At the LDA level, the (10-10) surface of wurtzite GaN (P63mc) (8.4 Å film) (remark: doubtful: it includes the strain energy of another functional's geometry) shows a γ_surf of 1.96 J m⁻². According to PBEsol, a (100)-oriented SnSiO₄ surface (Pmn2₁) (4.5 Å film) (remark: doubtful: it includes the strain energy of another functional's geometry) has a γ_surf of 1.96 J m⁻².